compound, space group, system, method, remark, binding energy (positive if they attract) (Ca_Al(+1) + Zn_Al(0) → Ca_Al–Zn_Al(+1)) [eV]
alpha-aluminium oxide, "R-3c, rhombohedral", Zn_Al-Ca_Al, PBE0, the host may rearrange around Ca_Al–Zn_Al(+1), 1.04